r2SCAN+U gives monoclinic Li6Mn5O10 (space group Cm) an electron mass (along b) of 3.7 m_e, an electron mass (at 12° from the normal to the ab plane) of 7.6 m_e and an electron mass (at 12° from a) of 20 m_e.

r2SCAN+rVV10 predicts that monoclinic C16H8Ag2F6N2O4 (space group C2/c) has an electron mass (along b) of 1.2 m_e.

r2SCAN+U predicts that rhombohedral Cl3F3Mn2Na2 (space group R32) has an electron mass (in the ab plane) of 0.51 m_e and an electron mass (along c) of 0.43 m_e.

r2SCAN+rVV10 predicts that rhombohedral Eu2I2Te (space group R-3m) has an electron mass (in the ab plane) of 0.38 m_e.

r2SCAN+rVV10 predicts that tetragonal SiTe4Tl2Zn (space group I-42m) has an electron mass (in the ab plane) of 0.39 m_e and an electron mass (along c) of 1.1 m_e.

r²SCAN predicts that rhombohedral O12PtTl2U3 (space group R-3m) has an electron mass (in the ab plane) of 15 m_e and an electron mass (along c) of 37 m_e.

r2SCAN+U gives tetragonal BiFeO6Sr2 (space group I4/m) an electron mass (in the ab plane) of 0.62 m_e and an electron mass (along c) of 0.45 m_e.

r2SCAN+rVV10 predicts that monoclinic ClF4Ir (space group P21) has an electron mass (along b) of 15 m_e and an electron mass (along [101]) of 16 m_e.

r2SCAN+rVV10 predicts that triclinic C15H10BrFO3S (space group P-1) has an electron mass (at 17° from b) of 3.8 m_e, an electron mass (at 10° from a) of 7.5 m_e and an electron mass (at 9° from the normal to the ab plane) of 27 m_e.

r²SCAN predicts that orthorhombic F5OPbV (space group Pbcm) has an electron mass (along c) of 49 m_e.

r2SCAN+U gives monoclinic Fe4GeO8 (space group C2/m) an electron mass (at 7° from a) of 11 m_e, an electron mass (along b) of 15 m_e and an electron mass (at 7° from the normal to the ab plane) of 17 m_e.

r²SCAN predicts that orthorhombic CuNaNd2S4 (space group Cmcm) has an electron mass (along a) of 0.32 m_e, an electron mass (along b) of 0.92 m_e and an electron mass (along c) of 3.5 m_e.

r2SCAN+rVV10 gives orthorhombic Se4SnZr (space group Cmc21) an electron mass (along a) of 0.37 m_e, an electron mass (along c) of 0.84 m_e and an electron mass (along b) of 0.94 m_e.

r²SCAN predicts that matlockite-type praseodymium oxide chloride has an electron mass (in the ab plane) of 0.46 m_e and an electron mass (along c) of 0.71 m_e.

r²SCAN predicts that Na3Pb2US6 (space group C2/m) has an electron mass (along a) of 14 m_e and an electron mass (along b) of 24 m_e.

r2SCAN+rVV10 predicts that tetragonal Br4Cu2Mg (space group I-42m) has an electron mass (in the ab plane) of 0.28 m_e and an electron mass (along c) of 0.29 m_e.

r2SCAN+U predicts that monoclinic Mg2O8Ta2Ti (space group C2/c) has an electron mass (at 36° from the normal to the ab plane) of 2.5 m_e, an electron mass (at 21° from [10−1]) of 4.2 m_e and an electron mass (along b) of 11 m_e.

r²SCAN gives MgH2Se2O8 (space group P21/c) an electron mass (along b) of 0.60 m_e, an electron mass (at 3° from a) of 0.62 m_e and an electron mass (at 3° from the normal to the ab plane) of 0.69 m_e.

r2SCAN+rVV10 predicts that orthorhombic B4H16U (space group Cmcm) has an electron mass (along b) of 3.8 m_e, an electron mass (along a) of 4.2 m_e and an electron mass (along c) of 20 m_e.

r²SCAN gives rhombohedral HfMgO6Tl2 (space group R3) an electron mass (in the ab plane) of 0.31 m_e and an electron mass (along c) of 0.37 m_e.

r²SCAN predicts that monoclinic HHoOS (space group P21/m) has an electron mass (along b) of 0.85 m_e, an electron mass (at 7° from c) of 1.1 m_e and an electron mass (at 7° from the normal to the bc plane) of 1.4 m_e.

r²SCAN gives tetragonal MgNi2Sb2Zr (space group I-42d) an electron mass (in the ab plane) of 0.52 m_e and an electron mass (along c) of 6.7 m_e.

r2SCAN+rVV10 gives RbNaAl2Br8 (space group R-3) an electron mass (in the ab plane) of 0.35 m_e and an electron mass (along c) of 0.40 m_e.

r²SCAN predicts that monoclinic CsRh5S8 (space group C2/m) has an electron mass (at 21° from [101]) of 0.99 m_e, an electron mass (along b) of 1.5 m_e and an electron mass (at 19° from [10−1]) of 38 m_e.

r²SCAN gives rhombohedral Na3Pu3S8Te (space group R-3m) an electron mass (in the ab plane) of 7.7 m_e.

r²SCAN gives orthorhombic InO4RhZn (space group Imma) an electron mass (along b) of 0.49 m_e, an electron mass (along c) of 0.51 m_e and an electron mass (along a) of 0.62 m_e.

r2SCAN+rVV10 predicts that rhombohedral Ce3S8ScTl4 (space group R-3m) has an electron mass (in the ab plane) of 1.3 m_e and an electron mass (along c) of 13 m_e.

r²SCAN predicts that orthorhombic BaLaNO (space group Pca21) has an electron mass (along a) of 0.44 m_e, an electron mass (along c) of 0.50 m_e and an electron mass (along b) of 0.50 m_e.

r²SCAN gives tetragonal BeCs3F5 (space group I4/mcm) an electron mass (in the ab plane) of 0.48 m_e and an electron mass (along c) of 0.44 m_e.

r²SCAN gives monoclinic MnS4Sc2 (space group C2/m) an electron mass (along b) of 0.39 m_e, an electron mass (at 10° from the normal to the ab plane) of 1.3 m_e and an electron mass (at 10° from a) of 2.7 m_e.

r2SCAN+U predicts that triclinic O6TaTiV2 (space group P1) has an electron mass (at 11° from [10−1]) of 2.2 m_e, an electron mass (at 10° from [1−10]) of 4.6 m_e and an electron mass (at 3° from [011]) of 10 m_e.

r²SCAN gives monoclinic lithium nitridoborate (space group P21/c) an electron mass (at 4° from c) of 0.53 m_e, an electron mass (along b) of 0.59 m_e and an electron mass (at 4° from the normal to the bc plane) of 0.96 m_e.